DFT results

C₂N₂TaTi₃ (No. 166) was studied in PET-OMAD-S (machine-learned potential), where its elastic constant C44 equals 196.1 GPa, its Poisson's ratio (Hill average) equals 0.235, its longitudinal speed of sound in a polycrystal equals 7.827 km/s, its transverse speed of sound in a polycrystal equals 4.604 km/s and its elastic Debye temperature equals 708.4 K.
BrCN (No. 44) was studied in r²SCAN+D4, where its mean electron effective mass equals 0.76 electron masses.
Co₈NbW₃ (No. 115) was studied in SevenNet-l3i5 (machine-learned potential), where its bulk modulus equals 280 GPa.
IrMg₃O₆ (No. 148) (+2% biaxial strain in the (0001) plane, other dimensions held) was studied in GGA-PBEsol, where its reflectance at 589 nm equals 30.36 %, its refractive index at 589 nm equals 1.507, its extinction coefficient at 589 nm equals 1.540, its refractive index at 193 nm equals 1.772 and its extinction coefficient at 193 nm equals 1.282.
Within r²SCAN, In2BSbAs2 (Imm2) (-1% uniaxial strain along [100]) is found to have a longest distance from As to its first shell of neighbours of 2.599 Å and a mean transverse strain of 0.237 %.
ordered Ga₀.₆Al₀.₄As (No. 119) (-2% biaxial strain in the (001) plane) was studied in r²SCAN, where its strain normal to the (001) plane equals 1.794 %.
AlAu₆La₂ (No. 164) (-0.8% uniaxial strain along [0001]) was studied in GGA-PBEsol, where its volume equals 20.9 Å³ per atom.
Within r²SCAN, LiHf2Cl6 (P-31m) (at 1.5 GPa) is found to have a density of states within about 0.2 eV of the Fermi level of 0.772 states/eV per atom.
Ga3B3As4Sb2 (P3m1) was studied in PBEsol+D3(BJ) (remark: doubtful: it includes the strain energy of another functional's geometry), where its formation energy equals 0.11 eV per atom.
Within r²SCAN, C₂SeTi₄Zr (No. 187) is found to have a density of states within about 0.2 eV of the Fermi level of 0.377 states/eV per atom.
Within HSE06+D3(BJ), GeInS₃ (No. 12) is found to have a calculated smallest direct gap of 1.774 eV.
AgCu₂PTe₄ (No. 42) was studied in r²SCAN, where its volume equals 27.0 Å³ per atom.
Sc3Ir2Hg3 (P-62m) (on the lattice of Sc3Ir2Ag3) was studied in GGA-PBEsol, where its density of states within about 0.2 eV of the Fermi level equals 0.685 states/eV per atom, its shear modulus (Hill average) equals 50.71 GPa, its Young's modulus (Hill average) equals 136.8 GPa, its elastic constant C11 equals 236.8 GPa, its elastic constant C12 equals 125.8 GPa and its elastic constant C13 equals 122.8 GPa.
Within r²SCAN-L, GaIn₆N₆Sb (No. 160) is found to have a density of states within about 0.4 eV of the Fermi level of 0.126 states/eV per atom.
HInS (No. 6) (+1% uniaxial strain along [001]) was studied in LDA, where its mean electron effective mass equals 0.29 electron masses.
Ge₄Ru (No. 152) was studied in PET-OMat-S (machine-learned potential), where its volume equals 17.9 Å³ per atom.
Within GGA-PBEsol, MgCoIrSn (F-43m) is found to have a lowest optical phonon at the zone centre (negative if imaginary) of 152.4 cm⁻¹.
Within LAK, ordered BaIn₂.₅Al₁.₅ (No. 115) (+1.5% biaxial strain in the (001) plane) (remark: doubtful) is found to have a density of states within about 0.2 eV of the Fermi level of 0.308 states/eV per atom.
Fe₆GaTl (No. 123) was studied in r²SCAN, where its volume equals 13.2 Å³ per atom.
Within LDA, FePt4Pd3 (I4/mmm) (remark: doubtful: it includes the strain energy of another functional's geometry) is found to have a formation energy of 0.04 eV per atom.
Within PET-OMat-S (machine-learned potential), Ag₂Co₂Sn₃ (No. 38) (remark: without LO-TO splitting) is found to have a highest zone-center phonon frequency of 204 cm⁻¹.
Within HSE, Mg2ZrTiO6 (R3) (+1.2% biaxial strain in the (11-20) plane) is found to have a calculated band gap of 5.08 eV.
Within SevenNet-l3i5 (machine-learned potential), ordered Cs₀.₅Li₀.₅O (No. 15) (remark: doubtful: it relaxed to a cell whose proportions differ from the given one's by over 8%) is found to have a bulk modulus of 19 GPa.
Within GGA-PBEsol, ordered Zn₀.₅Cd₀.₅S₂ (No. 14) is found to have a static dielectric constant of 16.7.
Al₅Pd₃Ru₃Sn (No. 35) (-1% biaxial strain in the (001) plane) was studied in TASK, where its density of states within about 0.4 eV of the Fermi level equals 0.225 states/eV per atom.
Ba₂Cd₂Cu₂Te₅ (No. 12) was studied in HSE, where its bulk modulus equals 31 GPa.
F₂O₂Pd (No. 2) (+1.6% biaxial strain in the (100) plane) was studied in r²SCAN+D3(BJ), where its longest distance from O to its first shell of neighbours equals 1.291 Å and its strain normal to the (100) plane equals -1.964 %.
ordered In₀.₅Ga₀.₅P₀.₇₅As₀.₂₅ (No. 156) was studied in r²SCAN, where its calculated band gap equals 0.58 eV.
VMnCoPt (Pmmm) was studied in PET-OMat-S (machine-learned potential), where its formation energy equals -0.33 eV per atom.
Within GGA-PBEsol, ScSi₂ (No. 12) is found to have a mean distance from the Si site to its first shell of neighbours of 2.416 Å.
Co₄IrTa (No. 216) (+1.5% biaxial strain in the (001) plane) was studied in PBEsol+DMFT, where its largest lasting moment of a d shell in the paramagnet equals 0.562 μB, its largest instantaneous moment of a d shell equals 1.532 μB and its mass enhancement of the quasiparticles equals 1.758.
MoS₂Se₄Sn₂ (No. 156) was studied in r²SCAN+rVV10, where its density of states within about 0.2 eV of the Fermi level equals 0.269 states/eV per atom.